Formula; Symmetry; System; Functional; Remark; Result; observed
C₂H₅N₃O₃; Cc, No. 9; -; DD-PBE0; -; calculated smallest direct gap 6.768 eV; -
Sn₃HfO₈; P422, No. 89; -; HSE06; -; "calculated smallest direct gap 3.252 eV; median energy of the optical transitions 10.65 eV"; -
MoSrO₄; I4₁/amd, No. 141; -; B3PW91; -; calculated smallest direct gap 5.851 eV; -
C₈H₂₀Cu₂I₂N₄S₄; P1̄, No. 2; -; DD-RSH-CAM; -; calculated smallest direct gap 4.809 eV; -
C₈H₁₂N₄; P1̄, No. 2; at 2 GPa; HSE06+D3(BJ); -; calculated smallest direct gap 4.817 eV; -
GaHgCl₄; P1̄, No. 2; -; DD-PBE0; -; calculated smallest direct gap 5.250 eV; -
Cu₃La₃Sb₄; I4̄3d, No. 220; -0.75% biaxial strain in the (110) plane; GGA-PBEsol; -; calculated smallest direct gap 0.296 eV; -
Ge4S3Se; Pmm2; -; HSE06; -; calculated smallest direct gap 1.307 eV; -
TiZr₃S₈; R3̄m, No. 166; -; r2SCAN0; -; calculated smallest direct gap 2.253 eV; -
Na₂BeGeS₄; I4̄, No. 82; -; GGA-PBEsol; -; calculated smallest direct gap 2.902 eV; -
AlLiO₂; P6₃/mmc, No. 194; at 12 GPa; HSE06; -; "calculated smallest direct gap 6.087 eV; hole mass (harmonic mean over directions) 1.194 m_e"; -
21H-SiC; P3m1; -1% biaxial strain in the (0001) plane; DD-r2SCANH; -; calculated smallest direct gap 4.091 eV; unstrained SiC (3C, F-43m): smallest direct gap = 6.0 eV (298 K)
RbBrF₂; R3̄m, No. 166; -; AM05; -; calculated smallest direct gap 2.998 eV; -
ZnBe₂CdS₄; P3m1, No. 156; -; HSE06; -; "calculated smallest direct gap 2.994 eV; hole mass (harmonic mean over directions) 0.705 m_e"; -
C6H6O4; P21; at 1 GPa; MVS; -; calculated smallest direct gap 3.770 eV; -
Y3CuSe6; P-1; +3% uniaxial strain along [001], other dimensions held; HISS; doubtful; calculated smallest direct gap 0.642 eV; -
tetragonal TiCaO₃; -; -; SCAN0; -; calculated smallest direct gap 4.912 eV; TiCaO3 (orthorhombic perovskite, Pnma): smallest direct gap = 3.5 eV (Gamma-Gamma, approximate)
HgZn₇Se₇Te; P3m1, No. 156; -; OFR2; -; calculated smallest direct gap 0.354 eV; -
Sr₄GeTeSe₄; I4/m, No. 87; on the lattice of Ca4GeTeSe4; HSE06; -; calculated smallest direct gap 1.941 eV; -
ZnCdS₂; P3m1, No. 156; -; MS2; -; calculated smallest direct gap 1.670 eV; -
C₈H₆Cl₄; P1̄, No. 2; on the lattice of C8H6Br4; PBE0; -; calculated smallest direct gap 5.242 eV; -
Zn₂Be₂STe₃; R3m, No. 160; -; HSE06; -; calculated smallest direct gap 1.685 eV; -
C₄H₁₀Se; P2₁, No. 4; at 3 GPa; rVV10; -; calculated smallest direct gap 3.182 eV; -
Sr2ZrTiO6; Fm-3m; -; HSE06; -; calculated smallest direct gap 3.991 eV; -